[HSE06 hybrid DFT] ordered Hg0.25Zn0.75S0.75Te0.25(11-20) surface (P3m1, No. 156), 6.0 Å film: EA = 3.59 eV
[r2SCAN meta-GGA] Rb4Au2O(010) surface (C2/m, No. 12), 10.8 Å film: EA = 1.73 eV
[r2SCAN+D3(BJ)-ATM] Rb2AgCl7(010) surface (C2/m, No. 12), 10.3 Å film: EA = 6.33 eV
[r2SCAN+D3(BJ)] La2ZnIrO6 (P21/c), (010) surface, 11.5 Å film: EA = 4.58 eV
[DFT-LDA] Ga5N2P2As(100) surface (Imm2, No. 44), 7.3 Å film: EA = 4.49 eV
[vdW-DF2] CuNiSbS3(010) surface (P212121, No. 19), 11.1 Å film: EA = 5.30 eV
[r2SCAN meta-GGA] MgInBr3(001) surface (Pnma, No. 62), 15.1 Å film: EA = 3.61 eV
[HSE12s] Rb2SrSnTe4(001) surface (I-42m, No. 121), 11.9 Å film: EA = 3.92 eV
[HSE12] stannite Cu2HgGeS4(100) surface (I-42m, No. 121), 10.9 Å film: EA = 6.37 eV
[r2SCAN meta-GGA] RbSr2TaO5(100) surface (Immm, No. 71), 8.0 Å film: EA = 0.78 eV
[r2SCAN+D3(BJ)] RhTeBr (P21/m, No. 11), isolated sheet, 1 layer: EA = 5.51 eV
[r2SCAN meta-GGA] CsGeSbBr6(11-20) surface (P312, No. 149), 7.2 Å film: EA = 3.42 eV